Computed values

When Ta7Hg2C6 in P-3m1 is calculated with r²SCAN, the average volume per atom is 13 A^3/atom.
We ran r2SCANh on Y7Sc4AlN12 in Pm and found that its average volume per atom is 13 A^3/atom.